CaSeO₃ (space group No. 14), -1.5% biaxial strain in the (010) plane | r2SCAN meta-GGA | electron effective mass: 1.38 m_e
IrCo₅Al₂ (space group No. 38) | DFT (PBEsol) | calculated band gap: 0.0 eV